First-principles data

Formula  Space group  Case  Functional  Distance from the Zr atom to its nearest neighbour, Sb (charge +1) [Å]  Displacement of the Zr atom from the lattice site (charge +1) [Å]
aluminium antimonide  F-43m, no. 216  zirconium substitutional on aluminum  HSE  2.78  0.17